Simulation summary

When C14H11Cl2NO [Cc] is calculated with r2SCAN+rVV10, the ΔH_f is -0.1 eV atom⁻¹.

When hexagonal Sc3PdGa5 [P-62m] is calculated with r²SCAN, the ΔH_f is -0.8 eV atom⁻¹.

When tetragonal Rb3AuF7 [P4/mbm] is calculated with r²SCAN, the ΔH_f is -2.2 eV atom⁻¹.

When tetragonal La2RhGa8 [P4/mmm] is calculated with r²SCAN, the ΔH_f is -0.5 eV atom⁻¹.

When monoclinic Ba2PdPt [P21/m] is calculated with r²SCAN, the ΔH_f is -0.7 eV atom⁻¹.

We ran r²SCAN on Hf2ZrCu4Ge4 [Immm] and found that its ΔH_f is -0.4 eV atom⁻¹.

We ran r²SCAN on orthorhombic Mo2OsB2 [Pnnm] and found that its ΔH_f is -0.4 eV atom⁻¹.

We ran r²SCAN on hexagonal GdNi2Ga3 [P6/mmm] and found that its ΔH_f is -0.6 eV atom⁻¹.

When Zr11Ni4Au9 [Cmmm] is calculated with r²SCAN, the ΔH_f is -0.6 eV atom⁻¹.

When C24H26N2O14Zn2 [P-1] is calculated with r2SCAN+rVV10, the ΔH_f is -0.5 eV atom⁻¹.

When cubic CoGa4 [Im-3m] is calculated with r²SCAN, the ΔH_f is -0.1 eV atom⁻¹.

When cubic Ca6BiO8 [Fm-3m] is calculated with r²SCAN, the ΔH_f is -2.8 eV atom⁻¹.

We ran r2SCAN+rVV10 on trigonal SrEu2I6 [P-31m] and found that its ΔH_f is -1.8 eV atom⁻¹.

When trigonal Cs3Tl(SeO3)2 [P-3m1] is calculated with r²SCAN, the ΔH_f is -1.4 eV atom⁻¹.

We ran r²SCAN on tetragonal ZnGaSn2 [P4/mmm] and found that its ΔH_f is 0.2 eV atom⁻¹.

We ran r2SCAN+rVV10 on cubic Tl2CuRhBr6 [Fm-3m] and found that its ΔH_f is -0.6 eV atom⁻¹.

When hexagonal HfOsAs [P-62m] is calculated with r²SCAN, the ΔH_f is -0.6 eV atom⁻¹.

We ran r²SCAN on tetragonal Ti5NiRu4 [P4/mmm] and found that its ΔH_f is -0.7 eV atom⁻¹.

We ran r2SCAN+U on monoclinic Ba3ScNp2O9 [Cm] and found that its ΔH_f is -3.5 eV atom⁻¹.

When monoclinic Nb3CTe3 [P21/m] is calculated with r²SCAN, the ΔH_f is -0.5 eV atom⁻¹.

When monoclinic Rb2CeAcS4 [P2/m] is calculated with r2SCAN+rVV10, the ΔH_f is -2.1 eV atom⁻¹.

We ran r²SCAN on tetragonal BaZnH4 [I41/amd] and found that its ΔH_f is -0.4 eV atom⁻¹.

When orthorhombic SrLaGe2 [Pmc21] is calculated with r²SCAN, the ΔH_f is -0.8 eV atom⁻¹.

When monoclinic MnSn2F6 [C2/c] is calculated with r2SCAN+U+rVV10, the ΔH_f is -2.5 eV atom⁻¹.

When monoclinic La2Mg3Co2Al [Cm] is calculated with r²SCAN, the ΔH_f is -0.1 eV atom⁻¹.

We ran r²SCAN on rhombohedral Ca3Pt7B2 [R-3m] and found that its ΔH_f is -0.9 eV atom⁻¹.

When Na2Mg2US6 [C2/m] is calculated with r²SCAN, the ΔH_f is -1.5 eV atom⁻¹.

When tetragonal ordered Ta0.5Nb0.5Mn [P4/mmm] is calculated with r²SCAN, the ΔH_f is -0.1 eV atom⁻¹.

We ran r2SCAN+rVV10 on monoclinic AuInTe4 [C2/m] and found that its ΔH_f is -0.2 eV atom⁻¹.

When monoclinic PbMo3O6(PO4)2 [P21/m] is calculated with r2SCAN+U, the ΔH_f is -2.1 eV atom⁻¹.

When monoclinic Pt3Cu8 [C2/m] is calculated with r²SCAN, the ΔH_f is -0.1 eV atom⁻¹.

When monoclinic ZrPd6Pt2 [C2/m] is calculated with r²SCAN, the ΔH_f is -0.5 eV atom⁻¹.